{"formula": "cubic ZnSe", "case": "B_Se defect, charge state -1, 2 unpaired electrons, free-carrier scattering neglected, defect concentration 1 × 10²⁰ cm⁻³", "xc": "r2SCAN + T-matrix and Boltzmann transport", "remark": "this method missed its lab check on dopants that give free carriers; the defect's scattering is probably a little low; leaves out scattering by the defect's spin or reorientation", "κL (300 K, boundary MFP 20 nm) [W/mK]": 3.48, "κL (300 K, boundary MFP 100 nm) [W/mK]": 6.56, "κL (300 K, boundary MFP 1000 nm) [W/mK]": 10.8}
{"formula": "wurtzite InN", "case": "Ti_In defect, q = +1, without phonon-carrier scattering, orientational average", "xc": "HSE06 (partly with r2SCAN force constants) + T-matrix and Boltzmann transport", "remark": "the same calculation in r2SCAN missed its lab check on dopants that give free carriers; the defect's scattering is probably a little low; from a small supercell, whose images affect the defect strongly", "lattice thermal conductivity (LTC) with 1 × 10^17 defects/cm^3 at T = 300 K [W/mK]": 132, "lattice thermal conductivity κL (300 K, 1e18 defects/cm³) [W/mK]": 130, "κph (T = 300 K, n_def = 1 × 10¹⁹ cm⁻³) [W/mK]": 114, "phonon thermal conductivity at 300 K and a defect density of 1 × 10²⁰ cm⁻³ [W/mK]": 74.9, "phonon thermal conductivity at 300 K and a defect density of 1 × 10²¹ cm⁻³ [W/mK]": 32.8}
{"formula": "α-Al2O3", "sg": "R-3c", "case": "Se_O defect, charge state +4, off-site Se (interstitial–vacancy-like), free-carrier scattering neglected, defect concentration 1×10²⁰ cm⁻³, directionally averaged", "xc": "HSE06 (partly with r2SCAN force constants) + T-matrix and Boltzmann transport", "remark": "the same calculation in r2SCAN missed its lab check on dopants that give free carriers", "lattice thermal conductivity κL at 300 K in the mass-only approximation for defect scattering [W/mK]": 31.0}
{"formula": "monoclinic ZrO2", "sg": "P21/c", "case": "Fe_Zr defect, defect conc. 1E20/cm3, q = -1, 5 unpaired e⁻, directional avg., excl. free-carrier scattering", "xc": "HSE06 (partly with r2SCAN force constants) + T-matrix and Boltzmann transport", "remark": "the same calculation in r2SCAN missed its lab check on dopants that give free carriers; the defect's scattering is probably a little low; leaves out scattering by the defect's spin or reorientation; the host's anharmonic force constants fit less well than usual", "κL (300 K, boundary MFP 20 nm) [W/mK]": 4.70, "κL (300 K, boundary MFP 100 nm) [W/mK]": 6.59, "κL (300 K, boundary MFP 1000 nm) [W/mK]": 8.47}
{"formula": "cubic diamond (C)", "case": "Bi_C defect, zero net charge, N↑ − N↓ = 1", "xc": "r2SCAN + T-matrix and Boltzmann transport", "remark": "this method missed its lab check; leaves out scattering by the defect's spin or reorientation", "lattice thermal conductivity (LTC) with 1 × 10^17 defects/cm^3 at T = 300 K [W/mK]": 2300, "lattice thermal conductivity κL (300 K, 1e18 defects/cm³) [W/mK]": 2090, "κph (T = 300 K, n_def = 1 × 10¹⁹ cm⁻³) [W/mK]": 1320, "phonon thermal conductivity at 300 K and a defect density of 1 × 10²⁰ cm⁻³ [W/mK]": 352}
{"formula": "β-Si3N4", "case": "Pt_i defect, neutral defect, directionally averaged", "xc": "PBEsol (partly with r2SCAN force constants) + T-matrix and Boltzmann transport", "remark": "the same calculation in r2SCAN missed its lab check; may not be converged in the phonon mesh; the change in the bonds probably reaches beyond the atoms calculated; this method makes the pure crystal's conductivity far too high", "lattice thermal conductivity (LTC) with 1 × 10^17 defects/cm^3 at T = 300 K [W/mK]": 162, "lattice thermal conductivity κL (300 K, 1e18 defects/cm³) [W/mK]": 159, "κph (T = 300 K, n_def = 1 × 10¹⁹ cm⁻³) [W/mK]": 139, "phonon thermal conductivity at 300 K and a defect density of 1 × 10²⁰ cm⁻³ [W/mK]": 81.2, "phonon thermal conductivity at 300 K and a defect density of 1 × 10²¹ cm⁻³ [W/mK]": 22.5}
{"formula": "zinc-blende InP", "sg": "F-43m", "case": "interstitial Ni, charge +1, 1 unpaired electron, no free-carrier scattering, 1e20 defects/cm³", "xc": "HSE06 (partly with r2SCAN force constants) + T-matrix and Boltzmann transport", "remark": "the same calculation in r2SCAN missed its lab check on dopants that give free carriers; the defect's scattering is probably a little low; leaves out scattering by the defect's spin or reorientation; from a small supercell, whose images affect the defect strongly", "κ_lat at 300 K with defect-induced IFC changes alone (defect mass set to zero) [W/mK]": 32.6}
{"formula": "wurtzite BeO", "case": "As_i defect, +3 charge state, 1 × 10²⁰ defects per cm³, excluding phonon scattering by free carriers", "xc": "r2SCAN + T-matrix and Boltzmann transport", "remark": "this method missed its lab check on dopants that give free carriers; the defect's scattering is probably a little low", "300 K lattice thermal conductivity k⊥c [W/mK]": 90.1, "c-axis lattice thermal conductivity κL at 300 K [W/mK]": 92.1}
{"formula": "AlSb", "sg": "F-43m", "case": "O on Sb's site, charge +1, O relaxed off the site, no free-carrier scattering, 1e20 defects/cm³", "xc": "r2SCAN + T-matrix and Boltzmann transport", "remark": "this method missed its lab check on dopants that give free carriers; the defect's scattering is probably a little low", "phonon thermal conductivity at 300 K with defect-induced force-constant changes but no mass difference [W/mK]": 13.5}
{"formula": "MgO", "sg": "Fm-3m", "case": "Re_Mg defect, -1 charge state, 1 × 10²⁰ defects per cm³, excluding phonon scattering by free carriers", "xc": "HSE06 (partly with r2SCAN force constants) + T-matrix and Boltzmann transport", "remark": "the same calculation in r2SCAN missed its lab check on dopants that give free carriers; the defect's scattering is probably a little low", "κL (300 K, boundary MFP 20 nm) [W/mK]": 15.3, "κL (300 K, boundary MFP 100 nm) [W/mK]": 21.8, "κL (300 K, boundary MFP 1000 nm) [W/mK]": 27.1}
{"formula": "3C-SiC", "sg": "F-43m", "case": "Cu_C defect, defect charge +2, spin moment 1 μB, 1×10²⁰ defects per cm³, phonon-electron scattering not included", "xc": "HSE06 (partly with r2SCAN force constants) + T-matrix and Boltzmann transport", "remark": "the same calculation in r2SCAN missed its lab check on dopants that give free carriers; the defect's scattering is probably a little low; leaves out scattering by the defect's spin or reorientation; may not be converged in the phonon mesh; rough, as its electronic state depends on the k-points", "phonon thermal conductivity at 300 K with defect-induced force-constant changes but no mass difference [W/mK]": 170}
{"formula": "wurtzite ZnO", "sg": "P63mc", "case": "Ce on Zn's site, charge +2, no free-carrier scattering, 1e20 defects/cm³, averaged over directions", "xc": "HSE06 (partly with r2SCAN force constants) + T-matrix and Boltzmann transport", "remark": "the same calculation in r2SCAN missed its lab check on dopants that give free carriers; the defect's scattering is probably a little low", "phonon thermal conductivity at 300 K with defect-induced force-constant changes but no mass difference [W/mK]": 28.5}
{"formula": "zinc blende Ge0.5Si0.5", "case": "O_Ge defect, ordered model, defect charge -1, 1 unpaired electron, O moved off site as if an interstitial adjacent to a vacancy, carriers not scattering phonons", "xc": "HSE06 (partly with r2SCAN force constants) + T-matrix and Boltzmann transport", "remark": "the same calculation in r2SCAN missed its lab check on dopants that give free carriers; leaves out scattering by the defect's spin or reorientation; from a small supercell, whose images affect the defect strongly; the real, disordered material conducts heat much less well", "lattice thermal conductivity (LTC) with 1 × 10^17 defects/cm^3 at T = 300 K [W/mK]": 132, "lattice thermal conductivity κL (300 K, 1e18 defects/cm³) [W/mK]": 122, "κph (T = 300 K, n_def = 1 × 10¹⁹ cm⁻³) [W/mK]": 83.6, "phonon thermal conductivity at 300 K and a defect density of 1 × 10²⁰ cm⁻³ [W/mK]": 33.9}